formula, space group, case, method, result
BaRu2H6, Fd-3m, -, r²SCAN, incompressibility 99 GPa
rhombohedral Li2MgB4, R-3m, -, r²SCAN, magnetic moment 0.00 μB/atom
KInP, C2/m, -, G0W0 with spin-orbit coupling, theoretical band gap 1.35 eV
rhombohedral SrSn2Bi2, R-3m, -, r2SCAN+rVV10, volume per atom 33.7 Å³/atom
orthorhombic K2Li2Ba4Ag4Po3Te9, Pmm2, -, GGA-PBEsol, density 6.49 g/cc; N(EF) 0.10 per eV per atom
hexagonal W2Si3As3TeS3, P-6, -, r2SCAN+rVV10, E_f -0.38 eV atom⁻¹
NaC6, P6/mmm, spin-orbit: if heavy, r²SCAN, "Allen-Dynes logarithmic average frequency ωln (r2SCAN, any SOC correction included) 69.8 meV; clean-limit London penetration depth (r2SCAN, with any spin-orbit correction) 48 nm; clean-limit coherence length (r2SCAN, with any SOC correction) 22 nm; relative spread of the superconducting gap over the Fermi surface (r2SCAN, with any SOC correction) 72 %; λep⟨(ħω)²⟩ in r²SCAN, including any correction for spin–orbit coupling 8377 meV²"
trigonal BaSb2O6 (barium metaantimonate), P-31m, -, r²SCAN, density 5.56 g/cc; signed distance to the hull of all other phases (positive above) -155 meV per atom; cohesion energy 4.76 eV atom⁻¹